When Ge$_3$Se$_8$Sn (C2) is calculated with WC, the E$_{form}$ is -0.23 eV/atom.
When Ru$_5$Ta (P$\bar{6}$2m) is calculated with MS0, the E$_{form}$ is -0.10 eV/atom.
We ran SCAN+rVV10 on NaScSeTe (I212121) (remark: doubtful: it includes the strain energy of another functional's geometry) and found that its E$_{form}$ is -1.33 eV/atom.
When HfTeH2 (I4mm) is calculated with RPA@r2SCAN, the E$_{form}$ is -0.55 eV/atom.
When MoNbNi$_4$Si$_6$ (Pm) is calculated with DFT (PBEsol) (remark: doubtful: it relaxed to a cell whose proportions differ from the given one's by over 8%), the E$_{form}$ is -0.38 eV/atom.
We ran DFT (PBEsol) on CrFe4 (I4/mmm) and found that its E$_{form}$ is 0.04 eV/atom.
We ran HSE06 hybrid DFT on F$_4$Fr$_2$H$_2$InK (I4/mmm) and found that its E$_{form}$ is -1.96 eV/atom.
We ran PET-OMat-S (machine-learned potential) on Au$_6$LiPd (I4/mmm) and found that its E$_{form}$ is -0.21 eV/atom.
When InGa3PSb3 (Pmm2) is calculated with DFT (PBEsol), the E$_{form}$ is -0.11 eV/atom.
When O$_6$SnTi$_2$ (P$\bar{3}$1m) is calculated with RPA@r2SCAN, the E$_{form}$ is -2.73 eV/atom.
We ran optB86b-vdW on BiGe$_2$SbTe$_5$ (R3m) and found that its E$_{form}$ is -0.14 eV/atom.
When BrF$_6$Li (R$\bar{3}$m) is calculated with HSE06 hybrid DFT, the E$_{form}$ is -1.30 eV/atom.
When MgSe$_4$SiTl$_2$ (I$\bar{4}$2m) is calculated with PET-OMat-S (machine-learned potential), the E$_{form}$ is -0.67 eV/atom.
We ran PET-OMat-S (machine-learned potential) on MnP$_2$RhSr (I$\bar{4}$m2) and found that its E$_{form}$ is -0.91 eV/atom.
When F$_6$KTa (R$\bar{3}$m) is calculated with SevenNet-l3i5 (machine-learned potential), the E$_{form}$ is -3.31 eV/atom.
We ran HSE06 hybrid DFT on Ag$_2$GaY$_2$ (Cmmm) and found that its E$_{form}$ is -0.40 eV/atom.
When KSrBi (F-43m) is calculated with RPA@r2SCAN, the E$_{form}$ is -0.77 eV/atom.
We ran DFT-LDA on Ca$_2$Se$_3$Sr (P$\bar{3}$m1) and found that its E$_{form}$ is -2.10 eV/atom.
We ran DFT (PBEsol) on Au$_3$Hf (I4/mmm) and found that its E$_{form}$ is -0.47 eV/atom.
When Ag$_2$NiS$_4$Sn (Fmm2) is calculated with r2SCAN meta-GGA, the E$_{form}$ is -0.34 eV/atom.
When C$_2$GeNb$_4$Zn (P$\bar{6}$m2) is calculated with rSCAN (remark: doubtful: it includes the strain energy of another functional's geometry), the E$_{form}$ is -0.56 eV/atom.
When MgPtV$_6$ (Pm$\bar{3}$) is calculated with MACE-MPA-0 (machine-learned potential), the E$_{form}$ is -0.01 eV/atom.
When MoWN (Pmmn) is calculated with HSE06 hybrid DFT, the E$_{form}$ is -0.20 eV/atom.
We ran HSE06 hybrid DFT on Cu$_4$SSe$_3$Sn$_2$Te$_2$ (P1) and found that its E$_{form}$ is -0.34 eV/atom.